HSE06 run on Al1 Cl6 Sc1 (R3, #146), 2D form, layer count 1 finished: electron affinity = 3.58 eV
HSE06 run on Co2 Ga3 Ni1 (P4/mmm, #123), (110)-oriented surface, 7.9 Å thick finished: net magnetic moment = 0.52 μB/atom